Computed values

GeOS (space group I2_12_12_1, #24) was studied in r2SCANh, where its calculated E_g (direct) equals 4.20 eV, its crystallographic density D_x equals 3.34 g/cm³ and its formation energy ΔE_cp relative to the most competing phases equals 100 meV per atom.
Sc2GeSe4 (space group R-3m, #166) was studied in DFT-HSE06, where its calculated E_g (direct) equals 1.85 eV.
Sr2CdBiAs (space group Cmc2_1, #36) was studied in r2SCAN+rVV10, where its calculated E_g (direct) equals 0.61 eV.
GdB3O6 (space group Cc, #9) was studied in DFT-HSE06, where its calculated E_g (direct) equals 6.52 eV.